Simulation summary

| crystal | space group | system | theory | remark | result |
|---|---|---|---|---|---|
| SnHg₄Se₂Te₃ | No. 8 | - | AM05 | - | density of states within about 0.2 eV of the Fermi level 0.186 states/eV per atom |
| TaSi₄C₅ | No. 156 | - | GFN1-xTB (tight binding) | - | density of states within about 0.2 eV of the Fermi level 0.365 states/eV per atom |
| Cd2Be4S5Se | R3m | - | PBE0 | - | volume 18.1 Å³/atom |
| In₅Al₃N₈ | No. 8 | - | DSH | - | theoretical smallest direct gap 1.868 eV |
| La₂Rh₃Au | No. 166 | on the lattice of La2Rh3Ni | PBEsol | - | resistivity times mean free path, ρλ (along c) 13.28 10⁻¹⁶ Ω m² |
| MgB2GeO6 | R-3 | - | MACE-MPA-0 (machine-learned potential) | - | volume 9.0 Å³/atom |
| SrMg₂H₆ | No. 162 | -1.5% biaxial strain in the (11-20) plane | PBEsol | - | lowest optical phonon at the zone centre (negative if imaginary) -29.04 cm⁻¹ |
| Cu2HgBr2ClI | P1 | - | LAK | doubtful: it includes the strain energy of another functional's geometry | energy of mixing from Cu2HgBr3I and Cu2HgCl3I in the P1 structure -0.779 meV/atom |
| Cs₂SrZn₂S₄ | No. 12 | - | PBEsol | - | bulk modulus 28 GPa |
| Ba₅In | No. 123 | +1.2% biaxial strain in the (100) plane | TASK | - | density of states within about 0.2 eV of the Fermi level 1.109 states/eV per atom |
| SnGe₅Se₅Te | No. 156 | at 0.5 GPa | LDA+SOC | - | volume 22.7 Å³/atom |
| KRbS | No. 194 | - | MS2 | doubtful: it includes the strain energy of another functional's geometry | formation energy -1.04 eV/atom |
| Rb₂GeAs₂ | No. 72 | - | AM05 | - | hole mass (harmonic mean over directions) 0.955 m_e |
| Pt2Mo-type VNi2 | Immm | +1.6% biaxial strain in the (010) plane, other dimensions held | AM05 | - | theoretical band gap 0.00 eV |
| CaMnSn | P4/nmm | - | HSE06 | - | magnetic moment 0.00 μB/atom |
| Cd4HgSSe4 | R3m | +1.6% biaxial strain in the (0001) plane, other dimensions held | LDA | - | energy relative to the unstrained cell 6.118 meV/atom; mean in-plane stress, positive in tension 2.248 GPa |